1. Zn4SeS3 in P-43m: r2SCAN+D4 lowest optical phonon at the zone centre (negative if imaginary) 83.56 cm⁻¹, mean electronic relative permittivity 5.666, long-wavelength refractive index (mean over directions) 2.380, birefringence (extraordinary less ordinary index) 0.000
2. Ag2SiO3 in Pmmn: DFT (PBEsol) lowest optical phonon at the zone centre (negative if imaginary) 36.09 cm⁻¹
3. SnSi2Ge3 in I-4m2, +1.5% biaxial strain in the (001) plane, other dimensions held: PET-OMat-S (machine-learned potential) lowest optical phonon at the zone centre (negative if imaginary) 63.75 cm⁻¹
4. Ti5CN4 in C2/m, monoclinic: MACE-MPA-0 (machine-learned potential) lowest optical phonon at the zone centre (negative if imaginary) 176.3 cm⁻¹
5. In6P5As in C222, orthorhombic, -1.6% biaxial strain in the (001) plane: PET-MAD-S 1.6 (machine-learned potential) lowest optical phonon at the zone centre (negative if imaginary) 59.71 cm⁻¹
6. Ag3SBr in R32: DFT (PBEsol) lowest optical phonon at the zone centre (negative if imaginary) -48.66 cm⁻¹
7. Hf2N2S in P6_3/mmc, hexagonal, -4.5% biaxial strain in the (0001) plane: PET-OMat-S (machine-learned potential) lowest optical phonon at the zone centre (negative if imaginary) 53.12 cm⁻¹
8. Ti2CN in P4/mmm, -0.8% uniaxial strain along [100]: DFT (PBEsol) lowest optical phonon at the zone centre (negative if imaginary) 297.8 cm⁻¹
9. NaO4I in I41/a, +1.2% uniaxial strain along [110]: CHGNet 0.3.0 (machine-learned potential) lowest optical phonon at the zone centre (negative if imaginary) 68.16 cm⁻¹
10. 1T-HfSe2 in P-3m1, -1.6% biaxial strain in the (0001) plane: PBE+D3(BJ) lowest optical phonon at the zone centre (negative if imaginary) 91.76 cm⁻¹
11. Hg3SSe2 in P-3m1, trigonal: PET-MAD-S 1.6 (machine-learned potential) lowest optical phonon at the zone centre (negative if imaginary) -106.4 cm⁻¹
12. w-BN in P63mc, +2.4% biaxial strain in the (0001) plane: revPBE+D3 lowest optical phonon at the zone centre (negative if imaginary) 485.1 cm⁻¹
13. W2Se3S, atomically thin sheet, -2% biaxial strain in its plane: Stillinger-Weber (force field) lowest optical phonon at the zone centre (negative if imaginary) 120.6 cm⁻¹
14. CsRbPb2Cl6 in P4/mmm, tetragonal: PET-OMat-S+D3(BJ) (machine-learned potential) lowest optical phonon at the zone centre (negative if imaginary) -29.85 cm⁻¹
15. RuCuAl2 in P4/mmm: DFT-LDA lowest optical phonon at the zone centre (negative if imaginary) 146.8 cm⁻¹
16. Cd2TeS in P-4m2, tetragonal: DFT (PBEsol) lowest optical phonon at the zone centre (negative if imaginary) 41.96 cm⁻¹
17. PbGe7 in P3m1, trigonal: PET-OMAD-S (machine-learned potential) lowest optical phonon at the zone centre (negative if imaginary) 24.89 cm⁻¹
18. InAl5As2Sb4 in P3m1: PET-MAD-S 1.6 (machine-learned potential) lowest optical phonon at the zone centre (negative if imaginary) 31.85 cm⁻¹
19. InGaAl2P4 in R3m, -3% biaxial strain in the (0001) plane: GFN1-xTB (tight binding) lowest optical phonon at the zone centre (negative if imaginary) 39.42 cm⁻¹
20. AgZn in P4/mmm: DFT (PBE) lowest optical phonon at the zone centre (negative if imaginary) 143.4 cm⁻¹
21. Ni4AgCuSn2 in P4/mmm: DFT (PBEsol) lowest optical phonon at the zone centre (negative if imaginary) 60.40 cm⁻¹
22. TaMoCo2 in Cmmm, +3.6% shear strain between [001] and [100]: PET-OMat-S (machine-learned potential) lowest optical phonon at the zone centre (negative if imaginary) 64.49 cm⁻¹
23. RuNiAl2 in P4/mmm, tetragonal: WC lowest optical phonon at the zone centre (negative if imaginary) 169.5 cm⁻¹
24. In2PAs in R3m, rhombohedral: DFT (PBE) lowest optical phonon at the zone centre (negative if imaginary) 48.14 cm⁻¹
25. YInN2 in P4/nmm: DFT (r2SCAN) lowest optical phonon at the zone centre (negative if imaginary) 95.98 cm⁻¹
26. SiO2 in P6_422, hexagonal, +1.6% biaxial strain in the (0001) plane, other dimensions held: non-SCC DFTB (tight binding) lowest optical phonon at the zone centre (negative if imaginary) 70.83 cm⁻¹
27. Ga2Al2PAs3 in P-4m2, tetragonal, -1% biaxial strain in the (001) plane: DFT (PBEsol) lowest optical phonon at the zone centre (negative if imaginary) 68.52 cm⁻¹
28. Ni3AgCuIn in P3m1: MACE-MPA-0 (machine-learned potential) lowest optical phonon at the zone centre (negative if imaginary) 84.00 cm⁻¹
29. SnSe2, atomically thin sheet, +6% biaxial strain in its plane: optB88-vdW lowest optical phonon at the zone centre (negative if imaginary) 102.1 cm⁻¹
30. AuPb4 in Ccce, orthorhombic: DFT (PBEsol) lowest optical phonon at the zone centre (negative if imaginary) 19.68 cm⁻¹
31. wurtzite InN in P63mc: DFT (r2SCAN) lowest optical phonon at the zone centre (negative if imaginary) 87.18 cm⁻¹
32. PdNi3 in P4/mmm, tetragonal: PET-OMat-S (machine-learned potential) lowest optical phonon at the zone centre (negative if imaginary) 121.4 cm⁻¹